According to GGA-PBEsol, tetragonal Co5 Si4 W1 (space group P4/mmm) has a net spin moment of 0.24 Bohr magnetons per atom.
At the r2SCAN meta-GGA level, orthorhombic Fe4 Ga1 V2 W1 (space group Pmmm) (remark: doubtful) shows a net spin moment of 0.78 Bohr magnetons per atom.
At the HSE06 hybrid DFT level, the (110) surface plane of tetragonal C2 Cr1 Ta1 (space group P4/mmm) (8.6-Å-thick slab) (remark: doubtful) shows a net spin moment of 0.62 Bohr magnetons per atom.
According to HSE06 hybrid DFT, the (100) surface plane of orthorhombic Cu2 La3 Sn2 (space group Immm) (10.9-Å-thick slab) has a net spin moment of 0.14 Bohr magnetons per atom.
At the r2SCAN meta-GGA level, the (001) surface of GdRuO4 (space group P21/c) (7.2 Å film) (remark: not the ground state; doubtful: the run may have ended in a false, metastable or unconverged electronic or spin state) shows a net spin moment of 1.25 Bohr magnetons per atom.
At the MS1 level, the (100) surface plane of orthorhombic Hf2 O8 Ti1 W1 (space group Imm2) (10.0-Å-thick slab) shows a net spin moment of 0.17 Bohr magnetons per atom.
According to DFT-LDA, cubic Al1 Mn1 Rh2 (space group Fm-3m) has a net spin moment of 1.01 Bohr magnetons per atom.
At the HSE06 hybrid DFT level, WIrRh3Ni3 (space group P-4m2) shows a net spin moment of 0.60 Bohr magnetons per atom.